Relaxed structures from a DFT study of Se on Si's site at the 30° Shockley partial in Si (Fd-3m)

They can include metastable forms and reference structures, such as a clean host or a free molecule. Learned potentials proposed many of the starting structures, and made any amorphous part.

The defect in the dipole's cell (SeSi575, charge +2, net moment 0.1 μB), relaxed in r2SCAN:
576
Lattice="20.5541 -18.8822 0.9265 19.5229 18.8822 -0.7957 0 0 15.3992" pbc="T T T"
Si 11.993 9.028 -0.318
Si 27.569 9.821 -0.26
Si 16.498 5.888 -0.151
Si 25.382 6.671 -0.171
Si 25.363 9.02 -0.183
Si 14.233 9.806 -0.204
Si 14.261 12.174 -0.186
Si 16.549 3.532 -0.083
Si 23.228 3.53 -0.065
Si 23.172 5.883 -0.122
Si 18.723 6.667 -0.122
Si 18.706 9.024 -0.14
Si 20.929 9.806 -0.135
Si 20.94 12.163 -0.108
Si 16.502 12.949 -0.119
Si 23.159 12.949 -0.134
Si 23.195 15.306 -0.067
Si 21.019 2.74 -0.041
Si 16.563 15.309 -0.044
Si 18.803 16.105 -0.021
Si 12.377 -0.41 0.142
Si 18.919 -0.397 0.089
Si 14.549 0.39 0.071
Si 21.127 0.387 0.073
Si 12.423 -2.777 0.266
Si 25.757 -2.745 0.253
Si 28.094 -6.658 0.401
Si 10.289 -6.034 0.434
Si 10.284 -3.725 0.435
Si 30.336 -3.447 0.43
Si 30.333 -5.842 0.502
Si 8.05 -6.728 0.557
Si 5.878 -2.77 0.668
Si 32.617 -2.747 0.805
Si 5.954 -0.39 0.844
Si 3.789 0.411 0.937
Si 39.546 -0.409 1.073
Si 37.351 0.398 1.125
Se 30.872 0.605 1.1
Si 33.017 -0.416 1.179
Si 4.067 2.765 1.162
Si 6.334 3.53 1.241
Si 6.379 5.895 1.319
Si 33.159 3.601 1.4
Si 33.132 5.949 1.466
Si 8.627 6.647 1.519
Si 30.928 2.953 1.569
Si 28.704 6.708 1.62
Si 28.692 9.051 1.64
Si 10.876 9.838 1.58
Si 9.185 -0.623 1.714
Si 10.95 2.695 1.68
Si 13.135 5.88 1.681
Si 26.506 5.896 1.744
Si 15.357 9.029 1.735
Si 24.253 9.8 1.75
Si 13.173 3.517 1.763
Si 26.551 3.542 1.797
Si 19.841 5.881 1.811
Si 15.366 6.667 1.758
Si 22.058 6.664 1.802
Si 22.037 9.017 1.786
Si 17.589 9.807 1.781
Si 24.255 12.149 1.773
Si 17.608 12.167 1.809
Si 19.837 12.951 1.825
Si 17.679 2.744 1.865
Si 24.351 2.743 1.861
Si 19.896 3.526 1.871
Si 19.89 15.309 1.898
Si 22.114 16.106 1.879
Si 15.595 -0.399 2.043
Si 22.28 -0.402 1.995
Si 28.839 -0.397 1.952
Si 11.245 0.369 2.038
Si 17.802 0.391 2.007
Si 24.491 0.392 1.964
Si 17.967 -16.115 2.093
Si 20.194 -15.318 2.076
Si 20.179 -3.535 2.115
Si 15.726 -2.753 2.129
Si 22.398 -2.755 2.123
Si 20.244 -12.959 2.151
Si 15.827 -12.161 2.197
Si 22.475 -12.175 2.168
Si 15.822 -9.809 2.227
Si 22.493 -9.813 2.198
Si 18.04 -9.027 2.192
Si 24.727 -9.034 2.245
Si 18.016 -6.673 2.18
Si 24.719 -6.667 2.223
Si 13.572 -5.905 2.242
Si 20.235 -5.891 2.171
Si 13.527 -3.551 2.193
Si 26.914 -3.506 2.219
Si 11.389 -9.064 2.346
Si 26.956 -5.879 2.299
Si 9.17 -2.882 2.326
Si 29.172 -2.715 2.311
Si 29.201 -9.853 2.403
Si 11.376 -6.726 2.37
Si 31.449 -6.661 2.466
Si 6.942 -5.955 2.497
Si 6.962 -3.616 2.544
Si 33.699 -5.913 2.656
Si 33.748 -3.547 2.737
Si 7.256 0.368 2.694
Si 36.01 -2.776 2.813
Si 2.72 -0.407 2.855
Si 0.531 0.4 2.908
Si 36.232 -0.415 3.032
Si 34.057 0.428 3.133
Si 7.479 2.707 3.15
Si 34.19 2.79 3.315
Si 32.036 6.708 3.418
Si 9.749 3.434 3.536
Si 9.753 5.825 3.477
Si 29.819 5.95 3.525
Si 11.992 9.029 3.533
Si 29.822 3.606 3.559
Si 11.988 6.648 3.578
Si 14.23 9.813 3.647
Si 27.581 9.814 3.583
Si 14.317 2.737 3.729
Si 27.652 2.768 3.733
Si 16.493 5.884 3.699
Si 23.18 5.883 3.724
Si 18.72 6.664 3.727
Si 25.391 6.674 3.675
Si 18.706 9.022 3.709
Si 25.368 9.025 3.664
Si 20.929 9.807 3.713
Si 14.253 12.182 3.672
Si 20.946 12.165 3.739
Si 16.495 12.953 3.735
Si 23.168 12.951 3.712
Si 21.026 2.741 3.804
Si 16.543 3.526 3.768
Si 23.234 3.529 3.781
Si 16.548 15.313 3.815
Si 23.217 15.309 3.777
Si 18.787 16.105 3.833
Si 18.953 -0.397 3.923
Si 25.6 -0.401 3.91
Si 21.157 0.388 3.906
Si 27.813 0.421 3.906
Si 21.279 -16.115 3.994
Si 16.885 -15.31 4.041
Si 23.52 -15.321 4.019
Si 19.057 -2.751 4.029
Si 12.226 -0.427 4.047
Si 14.439 0.387 3.95
Si 16.917 -12.953 4.111
Si 23.578 -12.961 4.096
Si 19.139 -12.17 4.083
Si 19.148 -9.812 4.114
Si 21.373 -9.032 4.119
Si 21.355 -6.674 4.104
Si 16.903 -5.893 4.106
Si 23.583 -5.896 4.133
Si 16.848 -3.54 4.053
Si 23.531 -3.538 4.068
Si 12.416 -2.773 4.122
Si 25.758 -2.749 4.113
Si 25.82 -12.188 4.161
Si 12.509 -9.839 4.24
Si 25.845 -9.82 4.184
Si 14.715 -9.033 4.163
Si 14.693 -6.682 4.155
Si 28.084 -9.042 4.3
Si 28.09 -6.662 4.255
Si 10.246 -5.913 4.29
Si 10.225 -3.552 4.298
Si 30.344 -3.461 4.315
Si 8.046 -6.722 4.405
Si 30.328 -5.85 4.357
Si 5.919 -2.791 4.509
Si 6.133 -0.429 4.632
Si 32.62 -2.755 4.66
Si 3.925 0.392 4.741
Si 39.484 -0.409 4.941
Si 32.909 -0.421 4.996
Si 37.285 0.396 5.005
Si 4.086 2.756 5.001
Si 6.348 3.521 5.075
Si 6.386 5.888 5.16
Si 33.137 3.629 5.271
Si 33.141 5.964 5.33
Si 8.632 6.646 5.364
Si 10.875 9.838 5.431
Si 30.922 0.609 5.461
Si 10.923 2.681 5.545
Si 30.937 2.896 5.477
Si 13.126 5.869 5.533
Si 28.708 6.696 5.483
Si 28.695 9.04 5.487
Si 13.158 3.502 5.616
Si 26.503 5.899 5.595
Si 15.36 6.66 5.608
Si 22.06 6.663 5.647
Si 15.355 9.023 5.582
Si 22.037 9.016 5.633
Si 17.588 9.803 5.629
Si 24.252 9.797 5.597
Si 24.251 12.146 5.626
Si 17.683 2.745 5.709
Si 24.345 2.743 5.714
Si 19.899 3.527 5.717
Si 26.54 3.549 5.658
Si 19.843 5.881 5.657
Si 17.611 12.164 5.654
Si 19.84 12.951 5.67
Si 19.896 15.309 5.739
Si 22.122 16.107 5.717
Si 15.63 -0.4 5.848
Si 22.264 -0.403 5.847
Si 17.826 0.392 5.827
Si 24.47 0.39 5.825
Si 20.182 -15.319 5.93
Si 28.906 -0.405 5.867
Si 17.953 -16.118 5.952
Si 20.236 -12.961 6.003
Si 22.466 -12.176 6.02
Si 22.486 -9.817 6.048
Si 18.042 -9.024 6.044
Si 18.016 -6.67 6.034
Si 20.234 -5.891 6.023
Si 13.533 -3.556 6.04
Si 20.177 -3.536 5.966
Si 15.731 -2.754 5.97
Si 22.395 -2.756 5.974
Si 11.091 0.35 5.987
Si 15.83 -12.15 6.052
Si 15.826 -9.802 6.081
Si 24.72 -9.04 6.097
Si 24.709 -6.678 6.075
Si 13.577 -5.909 6.084
Si 26.904 -3.532 6.077
Si 11.39 -9.07 6.169
Si 11.379 -6.732 6.168
Si 26.942 -5.895 6.154
Si 29.139 -2.735 6.173
Si 29.202 -9.854 6.252
Si 31.446 -6.662 6.323
Si 9.145 -2.872 6.303
Si 6.936 -5.957 6.35
Si 6.945 -3.62 6.422
Si 33.691 -5.901 6.517
Si 33.734 -3.533 6.605
Si 2.774 -0.405 6.648
Si 7.094 0.397 6.644
Si 35.995 -2.767 6.672
Si 0.577 0.399 6.711
Si 36.153 -0.403 6.918
Si 9.143 -0.62 6.957
Si 33.934 0.415 7.012
Si 7.45 2.725 7.019
Si 34.164 2.776 7.169
Si 9.746 5.83 7.331
Si 32.026 6.727 7.277
Si 9.734 3.443 7.392
Si 29.819 3.609 7.431
Si 29.814 5.951 7.406
Si 11.985 6.648 7.429
Si 11.993 9.027 7.382
Si 27.572 9.814 7.422
Si 16.499 5.888 7.547
Si 25.383 6.672 7.525
Si 25.363 9.02 7.513
Si 14.233 9.807 7.495
Si 14.26 12.174 7.515
Si 14.33 2.737 7.574
Si 27.647 2.77 7.582
Si 16.55 3.531 7.615
Si 23.226 3.529 7.631
Si 23.173 5.882 7.573
Si 18.724 6.666 7.575
Si 18.707 9.023 7.557
Si 20.93 9.805 7.562
Si 20.941 12.162 7.589
Si 16.501 12.95 7.578
Si 23.159 12.949 7.563
Si 23.196 15.305 7.629
Si 27.759 0.42 7.733
Si 21.018 2.74 7.654
Si 16.563 15.309 7.653
Si 18.804 16.104 7.677
Si 21.289 -16.116 7.835
Si 12.378 -0.41 7.84
Si 18.921 -0.397 7.778
Si 25.576 -0.404 7.769
Si 14.55 0.39 7.768
Si 21.129 0.386 7.757
Si 16.865 -15.319 7.897
Si 23.529 -15.325 7.857
Si 23.582 -12.965 7.939
Si 19.133 -12.175 7.936
Si 16.841 -3.535 7.905
Si 23.525 -3.542 7.919
Si 19.051 -2.751 7.88
Si 16.911 -12.96 7.964
Si 25.825 -12.196 8.005
Si 19.146 -9.817 7.965
Si 25.845 -9.827 8.032
Si 14.71 -9.028 8.015
Si 21.37 -9.035 7.97
Si 14.684 -6.679 8.008
Si 21.352 -6.678 7.955
Si 16.896 -5.889 7.957
Si 23.578 -5.9 7.984
Si 12.423 -2.778 7.964
Si 25.748 -2.754 7.964
Si 12.495 -9.811 8.095
Si 28.086 -6.668 8.108
Si 10.289 -6.035 8.131
Si 10.284 -3.726 8.133
Si 28.083 -9.047 8.151
Si 8.051 -6.733 8.246
Si 30.323 -5.85 8.213
Si 30.329 -3.464 8.167
Si 5.878 -2.771 8.364
Si 32.595 -2.716 8.524
Si 5.955 -0.39 8.539
Si 3.79 0.411 8.63
Si 39.549 -0.41 8.756
Si 37.356 0.398 8.808
Si 4.067 2.764 8.859
Si 6.334 3.53 8.94
Si 32.805 -0.371 8.957
Si 6.378 5.894 9.018
Si 33.114 3.611 9.129
Si 33.135 5.95 9.177
Si 8.627 6.646 9.219
Si 28.685 6.746 9.322
Si 28.683 9.077 9.336
Si 10.877 9.834 9.281
Si 9.185 -0.623 9.414
Si 10.95 2.695 9.38
Si 30.905 2.882 9.36
Si 13.136 5.879 9.38
Si 26.497 5.905 9.445
Si 15.358 9.028 9.433
Si 24.253 9.8 9.447
Si 13.174 3.516 9.462
Si 26.535 3.552 9.506
Si 19.842 5.881 9.509
Si 15.367 6.666 9.457
Si 22.059 6.664 9.498
Si 22.037 9.017 9.484
Si 17.591 9.805 9.479
Si 24.255 12.149 9.471
Si 17.611 12.165 9.505
Si 19.839 12.95 9.522
Si 17.679 2.744 9.563
Si 24.339 2.747 9.562
Si 19.896 3.526 9.569
Si 19.894 15.307 9.594
Si 22.117 16.106 9.577
Si 15.599 -0.398 9.74
Si 22.248 -0.404 9.692
Si 28.82 -0.384 9.684
Si 11.245 0.369 9.737
Si 17.806 0.392 9.702
Si 24.441 0.392 9.667
Si 17.969 -16.117 9.793
Si 20.193 -15.32 9.773
Si 20.243 -12.962 9.85
Si 20.174 -3.538 9.815
Si 15.727 -2.752 9.828
Si 22.39 -2.756 9.823
Si 15.823 -12.155 9.902
Si 22.472 -12.18 9.867
Si 15.823 -9.806 9.929
Si 22.487 -9.82 9.897
Si 18.039 -9.026 9.892
Si 24.72 -9.043 9.945
Si 18.015 -6.673 9.88
Si 24.707 -6.682 9.925
Si 13.572 -5.901 9.942
Si 20.232 -5.892 9.871
Si 13.528 -3.549 9.891
Si 26.897 -3.533 9.927
Si 11.387 -9.057 10.048
Si 26.938 -5.896 10.004
Si 9.17 -2.883 10.024
Si 29.12 -2.712 10.013
Si 30.882 0.62 9.961
Si 29.201 -9.855 10.103
Si 11.376 -6.721 10.069
Si 31.453 -6.667 10.167
Si 6.943 -5.956 10.189
Si 6.962 -3.617 10.239
Si 33.701 -5.909 10.355
Si 33.748 -3.545 10.426
Si 7.254 0.366 10.393
Si 36.016 -2.778 10.508
Si 2.727 -0.408 10.547
Si 0.539 0.4 10.594
Si 36.29 -0.423 10.723
Si 34.124 0.382 10.8
Si 7.478 2.706 10.849
Si 34.204 2.762 10.997
Si 32.028 6.722 11.119
Si 9.748 3.433 11.236
Si 29.789 3.726 11.246
Si 9.753 5.824 11.177
Si 29.787 6.034 11.242
Si 11.994 9.026 11.232
Si 11.988 6.646 11.278
Si 14.233 9.809 11.346
Si 27.573 9.832 11.282
Si 14.318 2.737 11.429
Si 27.652 2.77 11.424
Si 16.495 5.884 11.399
Si 23.175 5.886 11.425
Si 18.721 6.664 11.427
Si 25.384 6.68 11.375
Si 18.707 9.022 11.408
Si 25.365 9.03 11.365
Si 20.931 9.806 11.412
Si 14.259 12.177 11.365
Si 20.947 12.164 11.438
Si 16.501 12.947 11.431
Si 23.168 12.95 11.412
Si 21.021 2.743 11.506
Si 16.544 3.525 11.468
Si 23.227 3.533 11.482
Si 16.559 15.305 11.503
Si 23.218 15.308 11.477
Si 18.796 16.102 11.53
Si 18.945 -0.396 11.626
Si 25.514 -0.402 11.623
Si 14.443 0.388 11.649
Si 21.144 0.389 11.61
Si 27.684 0.402 11.568
Si 21.284 -16.116 11.691
Si 16.886 -15.312 11.738
Si 23.523 -15.321 11.717
Si 19.055 -2.75 11.73
Si 12.228 -0.426 11.746
Si 16.921 -12.956 11.808
Si 23.579 -12.962 11.795
Si 19.14 -12.171 11.783
Si 19.147 -9.814 11.814
Si 21.371 -9.034 11.819
Si 21.35 -6.677 11.805
Si 16.904 -5.891 11.806
Si 23.576 -5.9 11.834
Si 16.847 -3.538 11.754
Si 23.52 -3.544 11.769
Si 12.416 -2.771 11.822
Si 25.739 -2.749 11.811
Si 25.821 -12.188 11.86
Si 12.51 -9.829 11.942
Si 25.845 -9.821 11.883
Si 14.715 -9.026 11.862
Si 14.693 -6.677 11.855
Si 28.085 -9.042 12
Si 28.092 -6.663 11.953
Si 10.245 -5.909 11.99
Si 10.225 -3.549 11.998
Si 30.345 -3.458 11.992
Si 8.042 -6.71 12.105
Si 30.331 -5.846 12.051
Si 5.921 -2.794 12.209
Si 32.631 -2.741 12.345
Si 6.131 -0.431 12.332
Si 3.921 0.392 12.442
Si 30.928 0.617 12.427
Si 39.521 -0.413 12.637
Si 32.984 -0.41 12.693
Si 37.34 0.398 12.684
Si 4.085 2.755 12.701
Si 6.348 3.52 12.775
Si 33.138 3.619 12.939
Si 6.387 5.888 12.86
Si 33.145 5.956 13.017
Si 30.938 2.874 13.069
Si 8.632 6.645 13.064
Si 10.877 9.838 13.129
Si 10.922 2.681 13.245
Si 13.127 5.868 13.234
Si 28.682 6.749 13.187
Si 28.682 9.08 13.197
Si 13.159 3.501 13.317
Si 26.538 3.55 13.343
Si 26.495 5.904 13.296
Si 15.361 6.659 13.308
Si 22.059 6.664 13.35
Si 15.356 9.023 13.282
Si 22.036 9.017 13.335
Si 17.589 9.803 13.33
Si 24.251 9.799 13.301
Si 24.25 12.147 13.328
Si 28.979 -0.355 13.412
Si 17.683 2.746 13.412
Si 24.34 2.748 13.415
Si 19.899 3.528 13.42
Si 19.843 5.882 13.359
Si 17.613 12.163 13.355
Si 19.842 12.95 13.371
Si 19.897 15.308 13.44
Si 22.124 16.107 13.419
Si 17.827 0.393 13.532
Si 24.431 0.395 13.535
Si 17.97 -16.116 13.642
Si 20.193 -15.316 13.628
Si 15.63 -0.399 13.551
Si 22.238 -0.403 13.561
Si 20.242 -12.958 13.701
Si 15.831 -12.15 13.745
Si 22.471 -12.172 13.719
Si 22.49 -9.813 13.748
Si 18.042 -9.024 13.743
Si 18.015 -6.671 13.734
Si 20.233 -5.891 13.724
Si 13.534 -3.553 13.74
Si 20.174 -3.537 13.668
Si 15.732 -2.753 13.671
Si 22.391 -2.756 13.675
Si 11.091 0.35 13.686
Si 15.826 -9.802 13.778
Si 24.724 -9.034 13.796
Si 24.716 -6.671 13.773
Si 13.577 -5.905 13.784
Si 26.95 -5.88 13.848
Si 26.916 -3.513 13.766
Si 29.15 -2.688 13.832
Si 11.388 -9.062 13.87
Si 11.38 -6.726 13.87
Si 29.203 -9.854 13.951
Si 31.451 -6.661 14.013
Si 9.145 -2.871 14.004
Si 6.936 -5.956 14.056
Si 6.944 -3.62 14.125
Si 33.699 -5.908 14.21
Si 33.75 -3.541 14.277
Si 7.091 0.395 14.346
Si 36.013 -2.777 14.362
Si 2.776 -0.405 14.355
Si 0.58 0.399 14.421
Si 36.235 -0.418 14.594
Si 34.054 0.411 14.645
Si 9.142 -0.62 14.657
Si 7.449 2.724 14.719
Si 34.192 2.776 14.83
Si 29.825 3.619 15.034
Si 9.746 5.83 15.031
Si 32.031 6.727 14.959
Si 9.733 3.442 15.092
Si 29.816 5.963 15.068
Si 11.984 6.648 15.129
Si 27.809 0.416 15.343
Si 14.33 2.737 15.275
Si 27.66 2.771 15.266
Si 25.603 -0.397 15.441
Si 21.292 -16.115 15.537
Si 16.885 -15.313 15.586
Si 23.532 -15.323 15.559
Si 23.585 -12.962 15.639
Si 19.14 -12.171 15.634
Si 16.841 -3.535 15.606
Si 23.531 -3.538 15.617
Si 19.05 -2.75 15.582
Si 16.918 -12.956 15.655
Si 25.827 -12.192 15.705
Si 19.15 -9.814 15.664
Si 25.849 -9.822 15.73
Si 14.711 -9.028 15.712
Si 21.374 -9.031 15.67
Si 14.684 -6.678 15.708
Si 21.357 -6.674 15.654
Si 16.896 -5.889 15.657
Si 23.584 -5.894 15.682
Si 12.497 -9.81 15.791
Si 28.088 -9.04 15.848
